Relaxed structures from a DFT study of W(NtBu)2(NMe2)2 adsorbed on bare Si0.5Ge0.5(100), with buckled dimers (p(2×2))

They can include metastable forms and reference structures, such as a clean host or a free molecule. Learned potentials proposed many of the starting structures, and made any amorphous part.

A slab (C12Ge56H62N4Si56W), relaxed in r2SCAN+rVV10 with the first 64 atoms held:
191
Lattice="15.6507 0 0 0 15.6507 0 0 0 34" pbc="T T F"
H 3.106 1.932 5.044
H 12.511 1.949 5.015
H 0.802 1.977 5.049
H 4.72 1.985 5.044
H 7.021 1.953 5.046
H 8.6 1.961 5.017
H 10.97 1.971 5.021
H 14.876 1.952 5.017
H 0.786 5.855 5
H 3.148 5.877 5.029
H 4.722 5.863 5.037
H 7.016 5.871 5.036
H 8.607 5.855 5.006
H 10.966 5.875 5.018
H 12.543 5.861 5.042
H 14.841 5.87 5.036
H 0.775 9.786 5.017
H 3.144 9.796 5.021
H 4.685 9.774 5.015
H 7.051 9.777 5.017
H 8.627 9.803 5.049
H 10.931 9.757 5.044
H 12.545 9.81 5.044
H 14.847 9.778 5.046
H 0.782 13.68 5.006
H 3.14 13.701 5.018
H 4.718 13.687 5.042
H 7.015 13.696 5.036
H 8.612 13.68 5
H 10.973 13.703 5.029
H 12.547 13.688 5.037
H 14.841 13.697 5.036
Si 1.956 1.956 5.959
Si 5.869 1.956 5.959
Ge 9.782 1.956 5.959
Ge 13.694 1.956 5.959
Ge 1.956 5.869 5.959
Si 5.869 5.869 5.959
Ge 9.782 5.869 5.959
Si 13.694 5.869 5.959
Ge 1.956 9.782 5.959
Ge 5.869 9.782 5.959
Si 9.782 9.782 5.959
Si 13.694 9.782 5.959
Ge 1.956 13.694 5.959
Si 5.869 13.694 5.959
Ge 9.782 13.694 5.959
Si 13.694 13.694 5.959
Ge 1.956 0 7.343
Si 5.869 0 7.343
Si 9.782 0 7.343
Si 13.694 0 7.343
Si 1.956 3.913 7.343
Ge 5.869 3.913 7.343
Ge 9.782 3.913 7.343
Ge 13.694 3.913 7.343
Si 1.956 7.825 7.343
Si 5.869 7.825 7.343
Ge 9.782 7.825 7.343
Si 13.694 7.825 7.343
Ge 1.956 11.738 7.343
Ge 5.869 11.738 7.343
Si 9.782 11.738 7.343
Ge 13.694 11.738 7.343
Ge 7.832 0.01 8.737
Si 11.736 3.919 8.719
Ge 0.031 3.951 8.744
Si 3.885 3.966 8.714
Ge 0.011 7.825 8.71
Si 3.907 7.759 8.686
Si 11.754 7.753 8.673
Si 3.914 11.747 8.717
Ge 7.855 11.771 8.748
Si 11.71 11.765 8.697
Si 3.937 15.593 8.691
Si 11.729 15.571 8.664
Ge 7.825 3.99 8.79
Ge 7.799 7.825 8.774
Ge 0 11.796 8.78
Ge 15.627 15.637 8.759
Ge 11.731 9.735 9.948
Ge 3.943 1.934 9.973
Ge 11.759 1.898 9.981
Si 15.625 1.983 10.049
Ge 3.928 9.749 10.006
Si 15.642 9.791 10.025
Si 7.8 1.994 10.057
Si 7.819 9.822 10.082
Si 11.74 13.681 10.115
Ge 11.757 5.845 10.174
Si 3.923 5.872 10.166
Si 7.792 5.917 10.244
Ge 15.647 5.902 10.239
Ge 3.941 13.667 10.182
Si 15.626 13.729 10.217
Ge 7.834 13.716 10.255
Si 13.693 9.671 11.248
Ge 1.95 1.936 11.386
Si 5.874 1.939 11.364
Ge 9.769 1.962 11.404
Si 13.7 1.955 11.364
Ge 1.929 9.763 11.403
Si 5.878 9.801 11.376
Ge 9.79 9.811 11.429
Si 13.655 13.744 11.508
Si 5.84 5.914 11.589
Ge 9.764 5.934 11.649
Si 13.687 5.867 11.637
Ge 1.933 13.733 11.648
Ge 2 5.926 11.683
Si 5.871 13.692 11.658
Ge 9.861 13.657 11.673
Ge 13.632 11.605 12.594
Si 13.641 0.086 12.84
Si 13.646 7.925 12.818
Si 5.816 0.098 12.869
Ge 5.896 3.839 12.886
Si 13.742 3.81 12.852
Si 5.824 7.948 12.86
Si 5.97 11.644 12.889
Si 2.108 0.087 12.979
Ge 9.948 0.057 13.035
Ge 1.812 3.845 13.013
Ge 9.648 3.878 13.018
Si 9.926 7.945 12.977
Ge 1.895 11.666 13.017
Ge 2.031 7.993 13.077
Ge 9.806 11.619 13.102
Si 0.033 0.92 13.587
Si 11.732 2.963 13.64
Si 7.869 8.798 13.626
Si 7.85 0.956 13.653
Si 3.865 2.897 13.677
Si 3.985 10.731 13.692
Si 11.927 10.831 14.049
Si 15.525 8.583 14.112
Ge 15.413 11.038 14.115
Ge 11.853 8.386 14.391
Ge 3.99 0.592 14.492
Ge 11.886 0.684 14.516
Ge 7.739 3.247 14.537
Ge 15.523 3.188 14.474
Ge 4.056 8.458 14.519
Ge 7.768 11.073 14.501
H 1.044 6.202 15.083
H 13.768 13.026 15.12
H 14.185 6 15.314
H 12.067 13.481 15.379
N 12.502 11.429 15.744
C 12.894 12.863 15.747
N 15.226 8.424 15.883
H 1.167 13.045 15.959
C 1.116 6.49 16.135
H 2.262 10.74 16.109
H 1.971 7.159 16.254
H 10.563 12.055 16.333
C 14.302 6.2 16.383
W 14.402 10.12 16.419
C 15.479 7.143 16.629
H 10.881 10.335 16.576
C 11.32 11.328 16.642
H 1.302 5.576 16.703
H 13.369 6.63 16.744
H 13.13 13.174 16.769
H 14.476 5.243 16.88
H 11.851 8.346 16.996
C 1.199 13.114 17.048
C 2.309 10.858 17.193
N 15.554 11.096 17.257
H 2.128 13.61 17.336
H 3.259 11.331 17.45
H 0.357 13.723 17.383
H 2.28 9.864 17.642
H 11.608 11.536 17.674
C 1.14 11.717 17.675
C 12.136 8.673 17.997
N 13.287 9.564 17.958
C 15.638 7.412 18.125
H 0.763 8.16 18.3
H 11.279 9.152 18.486
H 0.283 6.488 18.624
H 12.396 7.788 18.591
H 14.711 7.76 18.572
C 1.147 11.822 19.203
C 13.526 10.051 19.312
H 14.402 10.686 19.352
H 2.076 12.296 19.524
H 0.312 12.43 19.555
H 12.655 10.612 19.674
H 1.088 10.833 19.661
H 13.664 9.202 19.994

A slab (C12Ge56H62N4Si56W), relaxed in r2SCAN+rVV10 with the first 64 atoms held:
191
Lattice="15.6507 0 0 0 15.6507 0 0 0 34" pbc="T T F"
H 3.106 1.932 5.044
H 12.511 1.949 5.015
H 0.802 1.977 5.049
H 4.72 1.985 5.044
H 7.021 1.953 5.046
H 8.6 1.961 5.017
H 10.97 1.971 5.021
H 14.876 1.952 5.017
H 0.786 5.855 5
H 3.148 5.877 5.029
H 4.722 5.863 5.037
H 7.016 5.871 5.036
H 8.607 5.855 5.006
H 10.966 5.875 5.018
H 12.543 5.861 5.042
H 14.841 5.87 5.036
H 0.775 9.786 5.017
H 3.144 9.796 5.021
H 4.685 9.774 5.015
H 7.051 9.777 5.017
H 8.627 9.803 5.049
H 10.931 9.757 5.044
H 12.545 9.81 5.044
H 14.847 9.778 5.046
H 0.782 13.68 5.006
H 3.14 13.701 5.018
H 4.718 13.687 5.042
H 7.015 13.696 5.036
H 8.612 13.68 5
H 10.973 13.703 5.029
H 12.547 13.688 5.037
H 14.841 13.697 5.036
Si 1.956 1.956 5.959
Si 5.869 1.956 5.959
Ge 9.782 1.956 5.959
Ge 13.694 1.956 5.959
Ge 1.956 5.869 5.959
Si 5.869 5.869 5.959
Ge 9.782 5.869 5.959
Si 13.694 5.869 5.959
Ge 1.956 9.782 5.959
Ge 5.869 9.782 5.959
Si 9.782 9.782 5.959
Si 13.694 9.782 5.959
Ge 1.956 13.694 5.959
Si 5.869 13.694 5.959
Ge 9.782 13.694 5.959
Si 13.694 13.694 5.959
Ge 1.956 0 7.343
Si 5.869 0 7.343
Si 9.782 0 7.343
Si 13.694 0 7.343
Si 1.956 3.913 7.343
Ge 5.869 3.913 7.343
Ge 9.782 3.913 7.343
Ge 13.694 3.913 7.343
Si 1.956 7.825 7.343
Si 5.869 7.825 7.343
Ge 9.782 7.825 7.343
Si 13.694 7.825 7.343
Ge 1.956 11.738 7.343
Ge 5.869 11.738 7.343
Si 9.782 11.738 7.343
Ge 13.694 11.738 7.343
Ge 7.831 0.018 8.723
Si 11.736 3.93 8.725
Ge 0.028 3.951 8.741
Si 3.888 3.951 8.703
Si 3.903 7.738 8.661
Si 11.761 7.779 8.696
Ge 0.004 7.855 8.728
Si 3.907 11.745 8.711
Ge 7.857 11.765 8.737
Si 11.714 11.771 8.706
Si 3.931 15.596 8.681
Si 11.735 15.566 8.677
Ge 7.829 3.983 8.787
Ge 7.806 7.802 8.756
Ge 0 11.806 8.793
Ge 15.626 15.624 8.776
Ge 3.942 1.928 9.973
Ge 11.761 1.904 9.983
Si 15.623 1.985 10.048
Ge 3.905 9.722 9.958
Si 7.819 9.797 10.036
Ge 11.753 9.764 10.001
Si 7.8 1.99 10.055
Si 3.945 5.853 10.132
Si 15.641 9.82 10.077
Si 11.769 13.67 10.144
Si 7.806 5.905 10.238
Ge 11.749 5.862 10.19
Ge 15.638 5.911 10.227
Ge 3.907 13.682 10.162
Ge 7.812 13.725 10.219
Si 15.633 13.719 10.265
Si 5.865 9.756 11.266
Ge 1.948 1.937 11.386
Si 5.874 1.936 11.363
Ge 9.768 1.958 11.4
Si 13.701 1.967 11.367
Ge 9.767 9.735 11.417
Ge 1.953 9.829 11.425
Si 13.703 9.765 11.361
Ge 2.017 5.887 11.615
Si 5.852 5.907 11.564
Si 13.687 5.876 11.646
Si 5.841 13.709 11.598
Ge 9.835 13.696 11.626
Si 13.671 13.718 11.592
Ge 9.758 5.939 11.681
Ge 1.95 13.702 11.701
Si 5.852 11.604 12.672
Si 5.837 7.96 12.769
Si 5.802 0.089 12.862
Si 13.653 0.107 12.852
Ge 5.905 3.846 12.873
Si 13.737 3.819 12.862
Si 13.638 7.93 12.862
Ge 13.758 11.651 12.899
Si 2.098 0.096 12.984
Ge 9.944 0.059 13.037
Ge 1.808 3.857 13
Ge 9.651 3.864 13.024
Ge 2.103 7.91 13.012
Si 9.856 7.957 13.026
Ge 9.694 11.662 13.022
Ge 1.946 11.631 13.095
Si 7.838 0.939 13.647
Si 0.036 0.959 13.616
Si 3.866 2.924 13.655
Si 11.735 2.944 13.651
Si 0.014 8.796 13.668
Si 11.737 10.69 13.713
Si 7.764 8.658 13.936
Si 4.085 10.861 14.014
Ge 7.606 11.059 14.186
Ge 4.095 8.419 14.402
Ge 3.983 0.634 14.478
Ge 11.887 0.657 14.526
Ge 7.733 3.227 14.531
Ge 15.526 3.249 14.492
Ge 11.821 8.388 14.468
Ge 15.599 11.075 14.547
H 5.849 12.994 15.289
H 4.128 13.45 15.386
H 7.778 6.288 15.618
H 6.077 6.828 15.642
N 7.512 8.382 15.807
N 4.526 11.406 15.793
C 4.919 12.841 15.834
C 7.066 6.989 16.069
H 9.511 7.775 16.193
H 9.245 9.531 16.252
H 2.541 11.987 16.277
C 8.817 8.561 16.503
W 6.122 10.013 16.474
H 2.899 10.263 16.53
C 3.294 11.273 16.624
H 5.059 13.153 16.87
H 7.029 6.808 17.143
H 3.251 7.16 17.286
H 8.948 12.939 17.357
N 5.18 8.987 17.546
N 7.078 11.075 17.473
H 4.746 6.284 17.618
H 8.666 8.502 17.582
H 7.391 13.724 17.642
H 3.531 11.476 17.669
C 3.984 6.927 18.059
C 8.173 13.119 18.103
H 9.517 10.771 18.544
C 4.602 8.216 18.615
H 2.685 9.248 18.614
C 7.6 11.788 18.608
H 3.49 6.375 18.862
H 8.605 13.681 18.933
H 6.505 7.319 19.175
H 5.672 12.621 19.158
C 3.508 9.048 19.299
C 8.709 10.953 19.254
C 5.696 7.886 19.638
H 8.319 9.993 19.596
C 6.473 12.036 19.614
H 3.91 9.997 19.656
H 6.056 11.09 19.962
H 6.115 8.8 20.062
H 9.12 11.487 20.112
H 3.114 8.493 20.152
H 5.279 7.284 20.448
H 6.853 12.588 20.476

A slab (C12Ge56H62N4Si56W), relaxed in r2SCAN+rVV10 with the first 64 atoms held:
191
Lattice="15.6507 0 0 0 15.6507 0 0 0 34" pbc="T T F"
H 3.106 1.932 5.044
H 12.511 1.949 5.015
H 0.802 1.977 5.049
H 4.72 1.985 5.044
H 7.021 1.953 5.046
H 8.6 1.961 5.017
H 10.97 1.971 5.021
H 14.876 1.952 5.017
H 0.786 5.855 5
H 3.148 5.877 5.029
H 4.722 5.863 5.037
H 7.016 5.871 5.036
H 8.607 5.855 5.006
H 10.966 5.875 5.018
H 12.543 5.861 5.042
H 14.841 5.87 5.036
H 0.775 9.786 5.017
H 3.144 9.796 5.021
H 4.685 9.774 5.015
H 7.051 9.777 5.017
H 8.627 9.803 5.049
H 10.931 9.757 5.044
H 12.545 9.81 5.044
H 14.847 9.778 5.046
H 0.782 13.68 5.006
H 3.14 13.701 5.018
H 4.718 13.687 5.042
H 7.015 13.696 5.036
H 8.612 13.68 5
H 10.973 13.703 5.029
H 12.547 13.688 5.037
H 14.841 13.697 5.036
Si 1.956 1.956 5.959
Si 5.869 1.956 5.959
Ge 9.782 1.956 5.959
Ge 13.694 1.956 5.959
Ge 1.956 5.869 5.959
Si 5.869 5.869 5.959
Ge 9.782 5.869 5.959
Si 13.694 5.869 5.959
Ge 1.956 9.782 5.959
Ge 5.869 9.782 5.959
Si 9.782 9.782 5.959
Si 13.694 9.782 5.959
Ge 1.956 13.694 5.959
Si 5.869 13.694 5.959
Ge 9.782 13.694 5.959
Si 13.694 13.694 5.959
Ge 1.956 0 7.343
Si 5.869 0 7.343
Si 9.782 0 7.343
Si 13.694 0 7.343
Si 1.956 3.913 7.343
Ge 5.869 3.913 7.343
Ge 9.782 3.913 7.343
Ge 13.694 3.913 7.343
Si 1.956 7.825 7.343
Si 5.869 7.825 7.343
Ge 9.782 7.825 7.343
Si 13.694 7.825 7.343
Ge 1.956 11.738 7.343
Ge 5.869 11.738 7.343
Si 9.782 11.738 7.343
Ge 13.694 11.738 7.343
Ge 7.819 0.02 8.715
Ge 0.024 3.936 8.743
Si 11.743 3.915 8.712
Si 3.893 3.956 8.71
Si 3.918 7.765 8.694
Ge 7.784 7.78 8.743
Si 11.773 7.775 8.679
Ge 15.647 7.85 8.734
Si 3.918 11.747 8.727
Ge 7.846 11.764 8.735
Si 11.723 11.792 8.687
Si 3.945 15.592 8.698
Si 11.744 15.584 8.668
Ge 7.816 3.958 8.783
Ge 15.643 11.794 8.801
Ge 15.621 15.625 8.771
Ge 11.796 9.776 9.944
Ge 3.947 1.934 9.986
Ge 11.768 1.91 9.994
Ge 3.955 9.753 10.029
Si 7.759 9.775 10.007
Si 7.794 1.974 10.069
Si 15.626 1.974 10.06
Si 15.607 9.807 10.096
Si 11.791 13.694 10.121
Ge 11.769 5.849 10.156
Si 3.944 5.863 10.153
Si 7.769 5.881 10.22
Ge 15.645 5.899 10.226
Ge 3.942 13.664 10.199
Ge 7.793 13.733 10.209
Si 15.625 13.722 10.256
Ge 9.762 9.729 11.208
Ge 1.951 1.927 11.385
Si 5.875 1.929 11.382
Ge 9.77 1.94 11.393
Si 13.705 1.962 11.379
Ge 1.94 9.796 11.405
Si 5.904 9.795 11.421
Si 13.673 9.798 11.411
Ge 9.836 13.747 11.541
Ge 9.756 5.837 11.581
Si 13.687 5.841 11.642
Ge 2.009 5.865 11.627
Si 5.846 5.907 11.61
Si 13.674 13.722 11.603
Ge 1.946 13.732 11.671
Si 5.88 13.683 11.684
Si 9.751 7.921 12.741
Ge 9.722 11.618 12.695
Si 5.779 0.088 12.889
Si 13.641 0.108 12.86
Ge 5.923 3.832 12.903
Si 13.776 3.806 12.882
Si 13.733 7.902 12.852
Si 5.802 7.955 12.888
Si 2.076 0.103 12.981
Ge 9.92 0.057 13.022
Ge 1.841 3.828 13
Ge 9.678 3.827 13.01
Ge 2.057 7.902 12.992
Si 5.952 11.63 12.953
Ge 1.898 11.665 13.024
Ge 13.763 11.671 12.954
Si 7.812 0.928 13.642
Si 0.018 0.951 13.626
Si 11.772 2.944 13.642
Si 3.891 2.891 13.672
Si 3.96 10.751 13.718
Si 0.021 8.8 13.758
Si 7.846 8.618 13.892
Si 11.642 11.03 13.898
Ge 11.676 8.593 13.992
Ge 7.983 11.043 14.324
Ge 3.957 0.598 14.497
Ge 11.867 0.667 14.511
Ge 7.767 3.206 14.534
Ge 15.56 3.239 14.503
Ge 3.979 8.454 14.486
Ge 15.633 11.103 14.57
H 12.31 6.09 15.094
H 9.237 6.447 15.192
H 9.79 12.894 15.301
H 7.515 6.13 15.473
H 11.449 13.458 15.616
N 8.092 8.153 15.682
N 11.203 11.346 15.674
C 8.382 6.709 15.81
N 11.127 8.405 15.872
C 10.687 12.721 15.892
H 10.861 5.629 16.003
H 13.809 8.06 15.996
W 9.682 9.693 16.015
C 11.86 6.052 16.091
H 6.069 7.783 16.21
H 12.949 10.291 16.241
H 6.579 9.474 16.377
H 13.077 12.047 16.377
C 6.892 8.438 16.506
C 12.412 11.192 16.523
H 12.463 5.369 16.693
C 11.85 7.442 16.746
H 8.586 6.446 16.85
C 13.306 7.876 16.95
H 10.439 12.85 16.947
H 13.853 7.082 17.461
H 7.133 8.262 17.555
H 13.373 8.776 17.561
N 9.328 10.15 17.646
H 12.126 11.128 17.575
H 10.137 7.066 18.041
C 11.179 7.375 18.115
H 8.179 12.505 18.162
H 6.97 11.226 18.304
H 11.214 8.351 18.599
H 11.707 6.657 18.745
C 7.84 11.675 18.783
C 8.954 10.638 18.954
H 10.541 12.126 19.035
H 7.552 9.039 19.415
C 10.181 11.277 19.615
H 10.989 10.551 19.716
C 8.466 9.471 19.82
H 7.541 12.064 19.758
H 9.225 8.692 19.89
H 9.911 11.633 20.61
H 8.249 9.835 20.826

A slab (C12Ge56H62N4Si56W), relaxed in r2SCAN+rVV10 with the first 64 atoms held:
191
Lattice="15.6507 0 0 0 15.6507 0 0 0 34" pbc="T T F"
H 3.106 1.932 5.044
H 12.511 1.949 5.015
H 0.802 1.977 5.049
H 4.72 1.985 5.044
H 7.021 1.953 5.046
H 8.6 1.961 5.017
H 10.97 1.971 5.021
H 14.876 1.952 5.017
H 0.786 5.855 5
H 3.148 5.877 5.029
H 4.722 5.863 5.037
H 7.016 5.871 5.036
H 8.607 5.855 5.006
H 10.966 5.875 5.018
H 12.543 5.861 5.042
H 14.841 5.87 5.036
H 0.775 9.786 5.017
H 3.144 9.796 5.021
H 4.685 9.774 5.015
H 7.051 9.777 5.017
H 8.627 9.803 5.049
H 10.931 9.757 5.044
H 12.545 9.81 5.044
H 14.847 9.778 5.046
H 0.782 13.68 5.006
H 3.14 13.701 5.018
H 4.718 13.687 5.042
H 7.015 13.696 5.036
H 8.612 13.68 5
H 10.973 13.703 5.029
H 12.547 13.688 5.037
H 14.841 13.697 5.036
Si 1.956 1.956 5.959
Si 5.869 1.956 5.959
Ge 9.782 1.956 5.959
Ge 13.694 1.956 5.959
Ge 1.956 5.869 5.959
Si 5.869 5.869 5.959
Ge 9.782 5.869 5.959
Si 13.694 5.869 5.959
Ge 1.956 9.782 5.959
Ge 5.869 9.782 5.959
Si 9.782 9.782 5.959
Si 13.694 9.782 5.959
Ge 1.956 13.694 5.959
Si 5.869 13.694 5.959
Ge 9.782 13.694 5.959
Si 13.694 13.694 5.959
Ge 1.956 0 7.343
Si 5.869 0 7.343
Si 9.782 0 7.343
Si 13.694 0 7.343
Si 1.956 3.913 7.343
Ge 5.869 3.913 7.343
Ge 9.782 3.913 7.343
Ge 13.694 3.913 7.343
Si 1.956 7.825 7.343
Si 5.869 7.825 7.343
Ge 9.782 7.825 7.343
Si 13.694 7.825 7.343
Ge 1.956 11.738 7.343
Ge 5.869 11.738 7.343
Si 9.782 11.738 7.343
Ge 13.694 11.738 7.343
Ge 7.821 0.018 8.716
Si 11.742 3.924 8.718
Ge 0.024 3.951 8.744
Si 3.889 3.958 8.711
Si 3.916 7.763 8.691
Ge 7.784 7.788 8.745
Si 11.773 7.781 8.683
Ge 15.646 7.853 8.733
Si 3.92 11.745 8.722
Ge 7.847 11.767 8.732
Si 11.723 11.786 8.69
Si 3.944 15.584 8.696
Si 11.743 15.576 8.665
Ge 7.817 3.969 8.78
Ge 15.642 11.791 8.802
Ge 15.622 15.622 8.773
Ge 3.94 1.927 9.977
Ge 11.763 1.905 9.983
Si 15.625 1.982 10.048
Ge 3.945 9.754 10.022
Si 7.769 9.785 10.008
Ge 11.806 9.777 9.96
Si 7.794 1.982 10.056
Si 15.606 9.805 10.1
Si 11.798 13.689 10.119
Si 3.932 5.864 10.155
Si 7.765 5.887 10.222
Ge 11.769 5.857 10.166
Ge 15.636 5.908 10.235
Ge 3.945 13.659 10.197
Ge 7.803 13.73 10.211
Si 15.628 13.718 10.257
Ge 9.768 9.738 11.221
Ge 1.946 1.927 11.392
Si 5.873 1.927 11.366
Ge 9.766 1.946 11.396
Si 13.702 1.966 11.367
Ge 1.942 9.767 11.397
Si 5.901 9.782 11.406
Si 13.681 9.788 11.434
Ge 9.849 13.732 11.543
Ge 2.001 5.887 11.64
Si 5.835 5.908 11.604
Ge 9.748 5.863 11.587
Si 13.678 13.702 11.606
Si 13.681 5.875 11.663
Ge 1.951 13.704 11.67
Si 5.887 13.67 11.68
Ge 9.726 11.619 12.725
Si 13.663 0.103 12.842
Si 9.75 7.938 12.762
Si 5.809 0.084 12.873
Ge 5.901 3.827 12.889
Si 13.754 3.815 12.868
Si 5.793 7.948 12.884
Si 13.742 7.927 12.901
Ge 9.951 0.043 13.027
Si 2.1 0.079 12.983
Ge 1.815 3.843 13.008
Ge 9.654 3.849 13.014
Ge 1.993 7.929 12.994
Ge 1.864 11.638 13.028
Si 5.961 11.614 12.951
Ge 13.779 11.659 12.971
Si 0.043 0.948 13.622
Si 7.847 0.928 13.644
Si 11.748 2.95 13.64
Si 3.864 2.889 13.673
Si 3.94 10.71 13.683
Si 7.826 8.617 13.907
Si 11.657 11.02 13.923
Ge 11.672 8.579 14.045
Si 15.637 8.667 14.056
Ge 7.945 11.042 14.311
Ge 3.983 0.589 14.491
Ge 11.893 0.667 14.509
Ge 7.748 3.212 14.535
Ge 15.535 3.239 14.503
Ge 3.954 8.428 14.454
Ge 15.632 11.108 14.624
H 12.318 6.068 15.172
H 9.24 6.47 15.213
H 9.834 12.905 15.326
H 7.51 6.142 15.432
H 11.5 13.465 15.614
N 8.077 8.164 15.691
N 11.242 11.354 15.695
C 8.364 6.72 15.805
N 11.114 8.404 15.886
C 10.739 12.733 15.906
H 10.827 5.616 16.016
W 9.658 9.754 16.031
C 11.823 6.036 16.148
H 13.796 8.002 16.137
H 6.05 7.795 16.221
H 12.96 10.265 16.274
H 6.572 9.481 16.412
H 13.135 12.021 16.386
C 6.879 8.441 16.522
C 12.447 11.184 16.542
H 12.395 5.353 16.78
H 8.535 6.439 16.845
C 11.787 7.434 16.785
H 10.506 12.873 16.963
C 13.238 7.85 17.065
H 13.747 7.065 17.627
H 7.126 8.247 17.566
N 9.279 10.273 17.636
H 12.159 11.139 17.594
H 13.281 8.766 17.654
H 10.011 7.096 18.009
C 11.055 7.384 18.126
H 8.295 12.704 18.143
H 6.997 11.51 18.227
H 11.085 8.364 18.604
C 7.878 11.894 18.742
H 11.54 6.661 18.785
C 8.912 10.78 18.936
H 10.598 12.15 19.061
H 7.375 9.302 19.361
C 10.164 11.327 19.629
H 10.916 10.545 19.744
H 7.573 12.293 19.711
H 9.008 8.808 19.847
C 8.317 9.649 19.783
H 9.899 11.7 20.62
H 8.12 10.015 20.792

The free adsorbate (C12H30N4W), relaxed in r2SCAN+rVV10:
47
C12H30N4W
W -0.697 0.265 0.08
C 0.922 -3.242 0.378
C 0.252 -2.615 -0.85
C -0.823 -3.562 -1.399
C 1.299 -2.337 -1.933
N -0.381 -1.386 -0.46
H 0.182 -3.428 1.159
H 1.679 -2.566 0.778
H 1.399 -4.19 0.117
H -1.304 -3.12 -2.273
H -0.382 -4.517 -1.691
H -1.587 -3.747 -0.642
H 2.07 -1.67 -1.548
H 0.83 -1.859 -2.795
H 1.769 -3.267 -2.261
C 2.148 3.152 -0.17
C 2.046 1.785 0.516
C 3.029 0.805 -0.129
C 2.356 1.928 2.011
N 0.701 1.304 0.372
H 1.91 3.06 -1.231
H 1.446 3.855 0.281
H 3.157 3.558 -0.072
H 2.946 -0.175 0.344
H 2.806 0.694 -1.191
H 4.057 1.16 -0.023
H 3.373 2.297 2.16
H 2.257 0.962 2.509
H 1.66 2.628 2.477
C -1.764 2.56 -1.59
N -1.775 1.136 -1.312
C -2.681 0.423 -2.192
H -2.755 3.003 -1.426
H -1.047 3.069 -0.949
H -1.489 2.748 -2.638
H -3.715 0.771 -2.061
H -2.65 -0.646 -1.991
H -2.41 0.587 -3.245
C -2.478 -1.012 2.174
N -1.662 0.122 1.785
C -1.651 1.149 2.81
H -2.441 -1.789 1.413
H -3.526 -0.715 2.317
H -2.125 -1.437 3.124
H -1.006 1.975 2.516
H -1.284 0.743 3.763
H -2.661 1.542 2.986
